Simulation summary

GW (G0W0 from PBE) gives ordered Al0.75In0.25P (space group No. 215) ((001)-plane biaxial strain: +1%, cell clamped out of plane) a theoretical smallest direct gap of 2.252 eV.

MACE-MPA-0 (machine-learned potential) predicts that LaBiFe2O6 (space group R3) has a volume per atom of 13 Å³/atom.